Cs2KInBr4 [P2/m], neutral Cs-on-K antisite, 32-atom cell, from the pure elements by DFT-PBEsol -> formation energy -0.02 eV
MoWPt4Ni3 [Cm] by DFT-r2SCAN -> formation energy -0.25 eV per atom
UI2O8 [#14], substitutional chlorine impurity at the oxygen site (site 2 of 4), 1 out of 32 by DD-r²SCANH -> theoretical gap between filled and empty levels 3.606 eV, net spin moment of the cell 1 μB, largest spin moment on one atom 1.088 μB
ZnPt7Si2 [#139] by DFT-HSE06 -> density of states within about 0.2 eV of the Fermi level 0.298 states/eV per atom
YK3Cl6 [#148], substitutional selenium impurity at the chlorine site, 1 out of 24 by r²SCAN+D3(BJ)-ATM -> net spin moment of the cell 1 μB, largest spin moment on one atom 0.694 μB
AlNbC(110) surface [#129], film thickness 11.1 Å by BLYP -> work function 3.45 eV
PdGa4Al [I4/mcm], Cd substituting for Al, 25% Cd by WC (remark: doubtful) -> density of states within about 0.4 eV of the Fermi level 0.297 states/eV per atom
Zr2Ge [#157], neutral germanium vacancy (site 2 of 2), germanium-rich, 27 atoms/cell by DFT-r2SCAN -> formation energy 4.01 eV
Pd6Sr2Ge3 [#157], substitutional zirconium impurity at the strontium site, 1 out of 6 by DFT-r2SCAN -> substitution energy 0.63 eV
Mo3CrC2N2 [#156] by HSE03 -> density of states within about 0.2 eV of the Fermi level 0.314 states/eV per atom
Al4GaInSb6 [#1], neutral aluminum vacancy (site 4 of 4), calculated in a cell of 24 atoms by vdW-DF-cx -> theoretical widest gap near the Fermi level 0.235 eV, theoretical gap between filled and empty levels 0.000 eV
TlAcSe2(11-20) surface [#166], film thickness 4.5 Å by DFT-HSE06 -> surface energy 0.42 J/m²